Computed values

Task: estimate the ωB97M-V//ωB97X-D3(BJ) result for the gas-phase dissociation InOBr⁺ (rearranged) → InO⁺ (as loosely held pieces) + Br (remark: not checked against measurements).
Answer: 0 K dissociation energy 2.90 eV

Q: What does r2SCAN+rVV10 on rescaled rev-vdW-DF2 geometries give for a layer of atomic N on the W(110) surface (5.3 N atoms/nm²) (remark: the same calculation in rev-vdW-DF2 missed its lab check on pure metals)?
A: The mean adsorption energy per N atom (N taken from gaseous NH3 minus 3/2 H2, negative if exothermic) is -1.05 eV.

Q: What does ωB97M-V//ωB97X-D3(BJ) give for e + PtOCl₂ → O + PtCl₂+ + 2e (dissociative ionization, gas phase) (remark: not checked against measurements; a ground state's spin is unsure)?
A: The Eth (thermochemical, 0 K) is 12.90 eV.

Task: estimate the DFT-r2SCAN result for t-ZrO₂:Mg (P42/nmc) with 9.38% Mg on the cation sublattice and 4.69% charge-compensating V_O on the O sublattice (zero external stress, random alloy modelled by one Zr₂₉Mg₃O₆₁ SQS) (remark: not checked against measurements; the atoms moved further after the cell was relaxed, which leaves some stress).
Answer: calculated bandgap (counting any defect levels) 4.55 eV

Q: What does DFT-r2SCAN give for cleavage along a (111) plane doped with In at Al sites in aluminum (Al) [Fm3̄m, cubic] (3.63 In atoms/nm² (1 per 4 primitive surface cells), charge-neutral supercell, cleaved between atomic layers 2.30 Å apart) (remark: not checked against measurements)?
A: The energy per unit cross-sectional area to cleave into two relaxed surfaces is 1.345 J m-2.

Q: What does DFT-HSE06 give for V_O in amorphous In-Zn-O (In:Zn = 2:1 at. ratio) (simulation cell of 168 atoms, sample ID 3, Fermi level at the conduction band bottom, energies vs. ½O₂) (remark: a learned potential made the glass; not checked against measurements; corrected for the glass's own relaxation)?
A: The E_form (q = +2, most stable site) is 1.28 eV.

Q: What does r2SCAN+rVV10 give for an N atom (in C2H6N; bonded to 2 C, and to Si of the surface) of reacted SiH(NMe2)3 (split into C4H13N2Si (on O) and C2H6N (on Si)) on dried amorphous SiO₂ substrate with exposed, strained silicon sites and 1.4 × 10¹⁴ free OH groups per cm² (coverage 0.69 × 10¹⁴ cm⁻²) (remark: one small patch, and a learned potential made the glass; the surface is metastable, as it has a lower form; other products may be lower)?
A: The N–C bond length is 1.45 Å, the N–Si(surf) bond length is 1.69 Å and the height h above the top non-H atom of the adsorbate-free slab is 0.0 Å.

Task: estimate the RPBE//PBE0-D3(BJ) result for the gas-phase reaction SiF3I → SiF3 + I.
Answer: ΔrH(298 K) 286.3 kJ mol⁻¹

Task: estimate the r2SCAN-D4//ωB97X-D3(BJ) result for Al(GeH₃)Cl₂ → Al(GeH₃)Cl + Cl (gas phase) (remark: not checked against measurements).
Answer: bond cleavage energy at 0 K 4.90 eV

Task: estimate the DFT-r2SCAN result for an O atom (neighbours Ga at 1.87 Å (which has 3 O), Zn at 2.02 Å (4 O), In at 2.22 Å (5 O), In at 2.31 Å (6 O); 2.91 Å from the defect) at interstitial H (charge -1; as H on metal; nearest metals Ga at 1.5 Å, In at 2.3 Å, In at 2.9 Å, In at 3.1 Å and In at 3.3 Å) in amorphous In-Ga-Zn-O (In:Ga:Zn = 2:1:1) (remark: such values missed their lab check; a learned potential made the glass; usually not the lowest form at this charge; includes a lasting rearrangement of the glass).
Answer: oxygen-17 quadrupolar coupling C_Q -3.15 MHz and η (EFG) 0.35

Task: estimate the DFT-r2SCAN result for Au on the Ga site (AuGa) in IGZO (InGaZnO₄) [P2/m, monoclinic] (ordered-cation model, N↑ − N↓ equivalent to 0 μB at q = 0 and 1 μB at q = -1) (remark: such values missed their lab check).
Answer: lattice relaxation energy in charge state 0, starting from the relaxed structure of charge state -1 0.93 eV, dimensionless Huang–Rhys coupling constant S for the defect relaxing in charge state 0 from its charge -1 geometry 45, effective mode energy in charge state 0, one-dimensional 0/-1 configuration coordinate 16 meV, effective mode energy in charge state -1, one-dimensional 0/-1 configuration coordinate 15 meV and PL FWHM (0 K, hole capture, initial charge -1) 0.37 eV

Q: What does DFT-HSE06 give for a vacancy–Ti defect pair (VO–TiHf) in baddeleyite-type hafnium oxide (charge 0, spin 1, on the O site with 3 Hf at a mean 2.08 Å, about C1 symmetry, nucleus: Ti with 6 O at 2.04 to 2.26 Å, part of the defect and with the most spin) (remark: not checked against measurements; the sign means little, as η is near 1)?
A: The CQ(⁴⁷Ti) is -40.8 MHz and the quadrupole asymmetry parameter is 0.99.

Q: What does DFT-HSE06 give for interstitial Ti (Tiᵢ) in 4H-silicon carbide (4H polytype, charge +2, spin 1, about C3v symmetry, nucleus: C with 4 Si at 1.88 to 1.89 Å, 4.81 Å from the atom with the most spin, mean of 6 alike)?
A: The isotropic ¹³C hyperfine coupling constant is 2.45 MHz, the axial component b of the carbon-13 hyperfine tensor (A∥ = a + 2b) is 0.27 MHz, the integrated spin magnetization in the atom's Voronoi volume is 0.005 electrons, the s-orbital spin population in the atom's PAW sphere is 0.001 electrons and the integrated p spin density inside the atomic PAW sphere is 0.002 electrons.

Q: What does r2SCAN+rVV10 give for the removal of one surface atom as Cu(g) on clean Cu(100) surface after uptake of 7.9 H atoms/nm² (surface unit cell of 1.01 nm²) (remark: not checked against measurements; a rebuilt layer, which a real surface needn't reach; an upper bound)?
A: The lowest removal energy found among the sites, with any ligands supplied by the surface is 4.48 eV.

Task: estimate the PBE0-D3(BJ)//ωB97X-D3(BJ) result for the gas-phase ion-pair formation e⁻ + AuMe → Au⁻ + CH3⁺ + e⁻ (remark: not checked against measurements).
Answer: Eth (thermochemical, 0 K) 10.51 eV

Task: estimate the harmonic transition-state theory on RPBE//rev-vdW-DF2 result for the reaction CH₃CH(CH₃)N* + O* → CH₃C(CH₃)N* + OH* on the Ni(111) surface.
Answer: base-10 logarithm of the per-site forward rate constant in s⁻¹ at 200 °C and unit coverages 0.8, base-10 logarithm of the per-site forward rate constant in s⁻¹ at 300 °C and unit coverages 3.0, base-10 logarithm of the per-site forward rate constant in s⁻¹ at 400 °C and unit coverages 4.5 and log10 of the site-normalized backward rate constant in s⁻¹ at unit coverages, 300 °C 4.1